At the LAK on r2SCAN geometries level, an O atom (bonded to 3 In and 1 Ga; 3.67 Å from the defect) at an O vacancy holding two H (charge 0; as two H on metals; the missing O was bonded to 2 In and 2 Zn; nearest metals Zn at 2.0 Å, In at 2.1 Å, In at 2.2 Å, Zn at 2.5 Å and Zn at 3.4 Å) in a-InGaZnO (In:Ga:Zn = 2:1:1) (remark: such values missed their lab check; a learned potential made the glass) shows a nuclear quadrupole coupling constant C_Q of ¹⁷O of 3.19 MHz.
According to r²SCAN, Si_2O≡Si dangling bond near the Si(001)/Al₂O₃ interface (0.6 Å into the Si from interface 2, the lower (001) face of Si against Al2O3, total charge +1, reaction: Si-H → bare Si + H in a nearby bond) (remark: one path at one site in one model; only H's modes are counted; the same calculation in HSE06 missed its lab check) has a zero-point energy correction to the forward activation energy, with hydrogen of -0.070 eV, a change in forward barrier height due to zero-point energy, deuterated of -0.050 eV, a zero-point vibrational energy correction to the reverse activation barrier, ordinary hydrogen (¹H) of -0.054 eV, a zero-point energy correction to the reverse barrier for deuterium of -0.038 eV, a reaction ZPE change, products minus reactants, with ¹H of -0.016 eV and a zero-point energy correction to the reaction energy, with deuterium of -0.011 eV.
According to RPBE//r2SCAN+rVV10, the reaction Zr* + 4 F* + 2 SiBr4(g) → Zr vacancy + ZrF2Br2(g) + 2 SiFBr3(g) at a top Zr atom (originally bonded to 6 F) on ZrF₄ (β polymorph), (100) surface (A = 1.54 nm² per surface cell) (remark: r2SCAN+rVV10 missed its lab check on which materials etch) has a net reaction energy per atom removed of 0.20 eV.
According to rev-vdW-DF2//r2SCAN+rVV10, the etch step *OH + *OH → *O + H2O(g) (H2O forming from OH and a neighbouring OH; once the site has reacted with 2 HF) on bare alpha-Al₂O₃(0001) (A = 1.37 nm² per surface cell) (remark: not checked against measurements; other bonds change too; the initial surface may have a lower form) has a ΔEr to the separated products at the best site found of 2.05 eV.
According to r2SCAN-D4//ωB97X-D3(BJ), H⁻ production by DEA to gas-phase TaH₂F₂ with TaHF₂ as the neutral fragment (remark: not checked against measurements; a ground state's spin is unsure) has a thermochemical threshold at 0 K of 2.31 eV.
At the TASK level, a Si dangling bond (backed by three Si, a centre of the Pb family) near the interface of interface model 2 of SiO₂ on Si(110) (d_int = 1.2 Å (in Si, from interface #1)) (remark: one site in one model; the same calculation in HSE06 failed its lab check) shows a (0/-1) charge transition level above the Si VBM of 0.81 eV.
According to HSE06-D3(BJ)//r2SCAN+rVV10, the reaction RuO4 → RuO4* (with its Ru=O added across a bond of the surface's Si, which opens) on amorphous SiO₂ with 4.1 Si-CH₃ groups/nm² (slab cell with a surface area of 1.45 nm²) (remark: r2SCAN+rVV10 missed its lab check on barriers; may include the release of crowding strain; one patch of a glass that a learned potential made; the slab may have a lower form) has a transition-state level, with the zero of energy at the separated reactants of 1.50 eV.
At the ωB97X-D3(BJ) level, the WO₂Cl₂ + CH₃OH → WO₂(CH₃O)Cl + HCl TS (protolysis, gas phase) (singlet pathway) shows a length of the forming H–Cl bond of 1.45 Å and a Mayer bond order of the developing hydrogen–chlorine bond of 0.65.
At the ωB97M-V/SMD//B3LYP-D4 level, the first intermediate in the aqueous cleavage of the Mo-O bond of MoO2(OH)-OMoO2OH (a cluster model of MoO3) by HF with H3O⁺ (3 further explicit waters, etchant at 1 mol/L, its parts already together, a path on which the metal first binds the new group; at this point: with the bond whole and a new group other than water on the metal) shows a Wiberg bond index (WBI) for the Mo-O bond to the departing group of 0.70, a q_IAO(central Mo) of 1.98 e, a q_IAO(leaving O) of -0.79 e and a Wiberg bond index of the newly formed Mo–F bond of 0.52.
At the r2SCAN+rVV10 level, the short-circuited Mo(110)/Pca2_1-Hf₀.₅Zr₀.₅O₂(001)/Mo(110) heterostructure (10 cation planes thick, ordered alloy, bcc Mo strained to fit the film, abrupt single-domain model, polarization counted from cubic fluorite, at the interface that the polarization points toward) (remark: not checked against measurements; the film reconstructed here) shows an interlayer spacing between the last cation layer of the film and the first electrode layer of 2.57 Å, a first-layer buckling of the electrode of 0.30 Å, an areal charge density σ of the nearer electrode half from Bader analysis of 0.41 e/nm², an average atoms-in-molecules (AIM) charge q(O) of the film's outermost oxygen of -1.26 e and a furthest extent of the film's oxygen beyond its last cation layer towards the electrode of 1.09 Å.
At the harmonic transition-state theory on optB88-vdW//rev-vdW-DF2 level, the surface dissociation step CH₃O* + * → HCHO* + H* on Al/Ni-terminated NiAl(110) (remark: the same calculation in rev-vdW-DF2 missed its lab check on barriers) shows a log10 of the forward rate coefficient in s⁻¹ at 200 °C of -0.5, a log10 of the forward rate coefficient in s⁻¹ at 300 °C of 1.7, a log10 of the forward rate coefficient in s⁻¹ at 400 °C of 3.3 and a log10 of the reverse rate constant in s⁻¹ at 300 °C, per site at unit coverages of 7.3.
According to r2SCAN (VASP), interstitial Pd at the coherent twin boundary on (111) in germanium (Ge) [Fd3̄m, No. 227] (charge state 0) (remark: not checked against measurements; the reference site may not be converged) has a segregation energy at the lowest-energy site in the fault (negative = bound) of -0.107 eV.
At the B3LYP-D4/C-PCM level, the transition state of the second step of aqueous silicon–nitrogen bond cleavage by HF in the silicon nitride model compound Si(NH₂)₂F–NH₂ (3 further explicit waters, etchant at 1 mol/L, associative path; at this point: Si-N breaks) shows a Si–N distance to the leaving group of 3.089 Å and an imaginary-mode frequency νi (magnitude) of 75 cm⁻¹.
At the r2SCAN+rVV10 level, vacancy-compensated Zr-doped Al₀.₇₅Sc₀.₂₅N in the layered hexagonal phase, kept flat, with 18.8% Zr and 6.25% vacancies per cation site (zero stress, one Al₂₄Sc₁₂Zr₉N₄₈ special quasirandom structure (SQS)) (remark: not checked against measurements) shows a relative energy with respect to the wurtzite phase of 38.1 meV per formula unit.
At the r²SCAN level, Ge interstitial in a-SiO₂ (charge state q = 0, lowest-energy site per supercell, averaged over supercells) (remark: this method missed its lab check; a learned potential made the glass) shows a nearest-neighbor distance of Ge of 1.81 Å.
According to RPBE//rev-vdW-DF2, cyclo[C(CH2CH3)CH2CH2CHCH] adsorbed on Ir(211) (remark: the same calculation in rev-vdW-DF2 missed its lab check) has a formation energy (reference species: CH₄(g), H₂(g)) of 6.06 eV.
At the HSE06 level, a substitutional Ti impurity at the Al site in Al₇BN₈ [Cm, No. 8] (ordered compound, not a random alloy, Wyckoff site 4b, 4 × N at d_avg = 1.90 Å) (remark: the carriers may be the host's own; a charge may not be stable; this method missed its lab check) shows a lowest stable net charge of -2 e.
According to rev-vdW-DF2, the elementary step Si₃H₈* + * → SiH₃SiH₂SiH₂* + H* on NbSi₂(101̄2) with Si termination (remark: it probably has a faster way to split) has a Si-H bond length in the transition state (breaking bond) of 1.94 Å, an imaginary frequency of the transition state (magnitude, rigid slab) of 338 cm⁻¹, a net charge on the adsorbate at the saddle point (Bader partitioning) of -1.00 e and a zero-point energy contribution to the forward activation barrier of -0.05 eV.
At the harmonic transition-state theory on rev-vdW-DF2 level, the reaction Mo((CH3)3CN)2(N(CH3)2)2* → Mo((CH3)3CN)(N(CH3)2)2* + (CH3)3CN* on Mo(110) precovered with 1.7 N(CH3)2 per nm² (lateral cell area: 1.75 nm²) (remark: this method missed its lab check on clean surfaces' barriers; may be too fast, as any rise to the separated fragments isn't counted) shows a log10 of the forward rate coefficient in s⁻¹ at 200 °C of 11.8, a log10 of the forward rate coefficient in s⁻¹ at 300 °C of 12.1, a log10 of the forward rate coefficient in s⁻¹ at 400 °C of 12.2 and a log10 of the reactive sticking coefficient at 300 °C, neglecting site blocking by the layer of 0.0.
At the rev-vdW-DF2 level, adsorbed Rh(CH₂CHCH₂)(CO) on Rh(211) shows a net adsorbate charge (Bader partitioning of the electron density) of -0.28 e, a ΔΦ_ads at an area of 1.07 nm² per adsorbate of -0.33 eV and a top harmonic vibrational frequency of the adsorbed species of 3067 cm⁻¹.
According to RPBE//rev-vdW-DF2, the reaction Si3H8* → SiH3SiH2SiH2* + H* on Si-terminated C54-TiSi2(111) precovered with 8.8 Si per nm² (1.36 nm² cell) (remark: it binds differently on the clean surface) has an ETS(covered) − ETS(clean), both relative to the gas phase of 0.73 eV.
At the HSE06 on r2SCAN geometries level, a Zn atom (neighbours O at 1.88, 1.90 and 1.92 Å; nearest metal Ga at 2.80 Å; 2.3 Å from the defect) at an O vacancy (charge +1; the missing O was bonded to 1 In and 3 Zn; nearest metals In at 1.6 Å, Zn at 1.9 Å, Zn at 2.3 Å, Zn at 2.4 Å and Ga at 3.6 Å) in a-InGaZnO₄ cooled at a rate of 270 × 10¹² K/s (remark: not checked against measurements; a learned potential made the glass; the isotropic part lacks core polarization; this form is never the stable one in HSE06) shows a Fermi contact term a_iso for ⁶⁷Zn of -7.8 MHz, a ⁶⁷Zn hyperfine principal value (smallest in magnitude) of -5.1 MHz, an intermediate-magnitude ⁶⁷Zn A-tensor principal component of -8.4 MHz and a zinc-67 principal hyperfine parameter A of largest magnitude of -10.0 MHz.
At the transition-state theory on r2SCAN+rVV10 level, the reaction Ru(tmm)(CO)3 → Ru(tmm)(CO)2* + CO (Ru(tmm)(CO)3 = tricarbonyl(trimethylenemethane)ruthenium) at a full inhibitor layer of acetic acid (bound by AcOH + OH* → C2H3O2* + H2O; 4.5 per nm²), less one molecule per cell, on monoclinic ZrO₂(1̄11), hydroxylated (4.5 bridging OH per nm²) (lateral cell area 1.33 nm², under 10 Pa of gas) (remark: not checked against measurements; no saddle was found; the products lie above the transition state; with estimated vibrations) shows a log10 of the net rate per site in s⁻¹ at 150 °C, for this reaction in the absence of competing ones of -13.4, a log10 of the net rate per site in s⁻¹ at 250 °C, for this reaction in the absence of competing ones of -10.8 and a log10 of the net rate per site in s⁻¹ at 350 °C, for this reaction in the absence of competing ones of -9.0.
According to r2SCAN + T-matrix and Boltzmann transport, Si at an interstitial site in diamond (carbon) (neutral defect with 2 unpaired electrons) (remark: this method missed its lab check; leaves out scattering by the defect's spin or reorientation) has a lattice contribution to the thermal conductivity at 300 K with 1 × 10¹⁷ defects per cm³ of 2320 W/(m K), a phonon heat conductivity for 1 × 10¹⁸ defects per cubic centimetre at 300 K of 2130 W/(m K), a lattice thermal conductivity κl (300 K, 1e19 defects/cm³) of 1380 W/(m K) and a lattice contribution to the thermal conductivity at 300 K with 1 × 10²⁰ defects per cm³ of 532 W/(m K).